ordered Ga₀.₅Al₀.₅P₀.₈₇₅As₀.₁₂₅ (#156) (+1% [0001] uniaxial strain) was studied in PET-OMAD-S (machine-learned potential), where its volume per atom equals 20.7 Å³/atom.
Within PET-OMAD-S (machine-learned potential), PtGe (F-43m) (remark: without LO-TO splitting) is found to have a maximum zone-center phonon frequency (no LO-TO splitting) of 236 1/cm.